First-principles data

| Compound | Space group | Method | Remark | Result |
|---|---|---|---|---|
| trigonal Pm$_6$NiSi$_2$S$_{14}$ | P3, No. 143 | r²SCAN | - | electrons per atom (filled shells, Pm 5d) 1.8; electrons per atom (filled shells, Ni 3d) 8.5; band centre from the valence band top (filled shells, Ni 3d) -2.12 eV; electrons per atom (filled shells, Si 3p) 2.2; electrons per atom (filled shells, S 3p) 4.7; band centre from the valence band top (filled shells, S 3p) -2.41 eV |
| BaMnSn2Se4 | Cmcm | r2SCAN+rVV10 | - | elastic constant (C11) 82.4 GPa; elastic constant (C12) 40.2 GPa; elastic constant (C13) 27.6 GPa; elastic constant (C22) 71.2 GPa; elastic constant (C23) 33.3 GPa; elastic constant (C33) 73.1 GPa |
| tetragonal CaAuAl$_3$ | I4mm, No. 107 | r²SCAN | - | mean Bader charge (Ca) 1.41 e; mean Bader charge (Au) -2.91 e; mean Bader charge (Al) 0.50 e |
| tetragonal Ni$_2$ZnGa | P4/mmm, No. 123 | r²SCAN | metallic, and in good metals electrons carry most of the heat | bulk over shear modulus 4.32; longitudinal sound speed 5.03 km/s; transverse sound speed 2.12 km/s; mean sound speed 2.39 km/s; Debye temperature 313 K; minimum lattice thermal conductivity 1.0 W/(m K) |